DFT results

## otherwise H-terminated Si(001)-(2×1), reaction SiHCl3(g) → SiHCl2* + Cl* (dissociative adsorption) at neighbouring atoms of two dimers in one row (bare Si and bare Si), periodic surface cell, 2.36 nm²
transition-state theory on r2SCAN+rVV10 results
remark: this method missed its lab check on barriers
log10(rate/s⁻¹) per free site from the gas at 1 Torr, 400 °C: 1.0
log10(rate/s⁻¹) per free site from the gas at 1 Torr, 600 °C: 1.2
log10(rate/s⁻¹) per free site from the gas at 1 Torr, 800 °C: 1.3
log10(rate/s⁻¹) per free site from the gas at 1 Torr, 1000 °C: 1.4
log₁₀ of the first-order rate constant for reaction from the adsorbed state, in s⁻¹, at 400 °C: 9.3
log₁₀ of the first-order rate constant for reaction from the adsorbed state, in s⁻¹, at 600 °C: 10.0

## α-quartz SiO2(0001) surface with 9.7 F atoms/nm², etch step (*O)SiF3 + FNO(g) → *ONO + SiF4(g) (FNO breaking the last Si-O back bond; once the site has reacted with 1 HF), supercell cross-section 1.44 nm²
transition-state theory on r2SCAN+rVV10 results
remark: this method missed its lab check on barriers; a lower path may exist
log10(r/s⁻¹) for barrier crossing per vacant site from the gas at 1 Torr and 25 °C: -12.9
log10(r/s⁻¹) for barrier crossing per vacant site from the gas at 1 Torr and 250 °C: -7.4
log10(r/s⁻¹) for barrier crossing per vacant site from the gas at 1 Torr and 600 °C: -4.2
base-10 logarithm of the first-order rate constant in s⁻¹ for reaction of the adsorbed reactant at 25 °C: -6.1
base-10 logarithm of the first-order rate constant in s⁻¹ for reaction of the adsorbed reactant at 250 °C: 0.8
base-10 logarithm of the first-order rate constant in s⁻¹ for reaction of the adsorbed reactant at 600 °C: 4.5

## Ge(111), with one Cl on each top Ge atom, etch step (*Ge)3GeCl + HF(g) → (*Ge)3GeF + HCl(g) (HF replacing Cl), 1.25 nm² cell
transition-state theory on HSE06-D3(BJ)//r2SCAN+rVV10 with a ωB97M-V cluster correction results
remark: r2SCAN+rVV10 missed its lab check on barriers
log10(r/s⁻¹) for barrier crossing per vacant site from the gas at 1 Torr and 25 °C: -16.8
log10(r/s⁻¹) for barrier crossing per vacant site from the gas at 1 Torr and 250 °C: -8.5
log10(r/s⁻¹) for barrier crossing per vacant site from the gas at 1 Torr and 600 °C: -4.0
base-10 logarithm of the first-order rate constant in s⁻¹ for reaction of the adsorbed reactant at 25 °C: -10.0

## Si0.5Ge0.5(100)-(2×1), with one F on each dimer atom, etch step (*Ge)(*Si)SiF2 + HF(g) → (*Ge)SiF3 + *SiH (HF breaking the Si-Si back bond; once the site has reacted with 1 F2), at the Si that starts bonded to F at 1.59, F at 1.59, Si at 2.34 and Ge at 2.38 Å, whose 2.34 Å bond breaks, 1.22 nm² cell
transition-state theory on rev-vdW-DF2//r2SCAN+rVV10 results
remark: r2SCAN+rVV10 missed its lab check on barriers; one random arrangement of the alloy
log10(r/s⁻¹) for barrier crossing per vacant site from the gas at 1 Torr and 25 °C: -13.5
log10(r/s⁻¹) for barrier crossing per vacant site from the gas at 1 Torr and 250 °C: -6.8
log10(r/s⁻¹) for barrier crossing per vacant site from the gas at 1 Torr and 600 °C: -3.1
base-10 logarithm of the first-order rate constant in s⁻¹ for reaction of the adsorbed reactant at 25 °C: -10.1
base-10 logarithm of the first-order rate constant in s⁻¹ for reaction of the adsorbed reactant at 250 °C: -0.6
base-10 logarithm of the first-order rate constant in s⁻¹ for reaction of the adsorbed reactant at 600 °C: 4.5